First-principles data

We ran the Bethe-Salpeter equation (on r²SCAN's bands) on rubidium dibromoiodide (RbIBr2) (Pnma) and found that its binding energy of the lowest singlet exciton by the Bethe-Salpeter equation is 1.452 eV, its height of the first bright exciton above the lowest singlet is 818 meV, its separation of the lowest singlet from the first that isn't dark is 13 meV, its total oscillator strength of the first bright exciton is 0.85 per nm³, its best-polarised oscillator strength of the first bright exciton is 2.6 per nm³ and its height of the lowest singlet exciton above the lowest triplet is 568.2 meV.